## 4H-SiC (space group P63mc), F on C's site, 4H polytype, hexagonal (h) C site, neutral, 1 unpaired electron, F relaxed off the site, 1e20 defects/cm³
PBEsol (partly with r²SCAN force constants) + T-matrix and Boltzmann transport results
remark: the same calculation in r2SCAN missed its lab check; leaves out scattering by the defect's spin or reorientation; from a small supercell, whose images affect the defect strongly; rough, as an atom is too loosely held to be harmonic
defect contribution to the mean phonon scattering rate at 2 THz: 2.5 ns⁻¹
defect contribution to the mean phonon scattering rate at 3 THz: 56 ns⁻¹
defect contribution to the mean phonon scattering rate at 4 THz: 280 ns⁻¹
defect contribution to the mean phonon scattering rate at 6 THz: 190 ns⁻¹
defect contribution to the mean phonon scattering rate at 8 THz: 120 ns⁻¹
defect contribution to the mean phonon scattering rate at 12 THz: 110 ns⁻¹